## Zn8S5SeTe2 (P3m1), neutral Zn vacancy (site 3 of 8), 48-atom cell, from the pure elements
PET-OMat-S (machine-learned potential) results
defect formation energy: 2.8 eV

## ScFe5Ga7 (Imm2), neutral Fe-on-Ga antisite (next to 4 Fe, 9 Ga and 1 Sc), 26-atom cell, from the pure elements
HSE06 results
remark: doubtful: it includes the strain energy of another functional's geometry
defect formation energy: 0.3 eV

## HfTa2TiO8 (Cm), neutral O vacancy (site 7 of 8), 36-atom cell, from the pure elements
optB88-vdW results
remark: doubtful: it includes the strain energy of another functional's geometry
defect formation energy: 6.3 eV

## orthorhombic C₈NbTa₆W (Immm), neutral Nb_Ta (site 2 of 3), relative to the pure elements, supercell of 32 atoms
TM results
remark: doubtful: it includes the strain energy of another functional's geometry
defect formation energy: 0.0 eV

## rhombohedral In₂Pd₃S₂ (R3̄m), neutral V_S, relative to the pure elements, supercell of 28 atoms
LDA results
remark: doubtful: it includes the strain energy of another functional's geometry
defect formation energy: 2.4 eV

## tetragonal Pt₄Sr₃Zn₄ (I4̄2m), neutral V_Pt, relative to the pure elements, supercell of 33 atoms
r²SCAN results
defect formation energy: 1.5 eV

## rhombohedral yttrium scandate (YScO₃) (R3), neutral V_O (site 2 of 2), relative to the pure elements, supercell of 30 atoms
HSE06 results
defect formation energy: 6.7 eV

## Co3Si (Fm-3m), neutral Si-on-Co antisite (next to 4 Co and 4 Si), 32-atom cell, Co-rich
LDA results
remark: doubtful: it includes the strain energy of another functional's geometry
defect formation energy: 1.4 eV

## orthorhombic CaLiSb (Pnma), neutral Sbᵢ, relative to the pure elements, supercell of 24 atoms
PET-MAD-S 1.6 (machine-learned potential) results
defect formation energy: 3.1 eV

## A15 iron, neutral V_Fe (14-fold site), relative to the pure elements, supercell of 32 atoms
PBEsol results
defect formation energy: 2.3 eV

## trigonal CaIrSn (P31m), neutral V_Ir (next to 6 Ca and 3 Sn), relative to the pure elements, supercell of 27 atoms
rev-vdW-DF2 results
remark: doubtful: it includes the strain energy of another functional's geometry
defect formation energy: 0.2 eV

## monoclinic C₃Cr₂La₂ (C2/m), neutral Hᵢ, relative to the pure elements, supercell of 28 atoms
HSE06 results
remark: doubtful: it includes the strain energy of another functional's geometry
defect formation energy: -0.4 eV